When the first transition state of Cd-S bond breaking in the aqueous etching of CdS by HBr (modeled with the Cd(OH)(H$_2$O)$_2$-SH cluster) (3 further explicit waters, etchant at 1 mol/L, its parts already together, a path on which the metal first binds the new group; at this point: Cd-Br forms) is calculated with B3LYP-D4/C-PCM, the Cd-S distance (bond to the leaving group) is 2.491 Å, the magnitude of the imaginary frequency is 50 cm-1, the Cd-Br distance (forming bond) is 3.225 Å and the angle between the forming bond and the bond to the leaving group is 178 degrees.